Simulation summary

According to optPBE-vdW, Fr$_{2}$Cs$_{3}$HBr$_{4}$ (No. 8) has a volume per atom of 47.4 Å3/atom.
At the HSE06 hybrid DFT level, Mg$_{3}$NiO$_{4}$ (No. 221) (-1.5% [110] uniaxial strain) shows a computed E$_{g}$ of 5.04 eV.